Simulation summary

HfSnTe4 (#164) by BEEF-vdW → mean density of states in a window of roughly ±0.4 eV centred on EF 0.381 states/eV per atom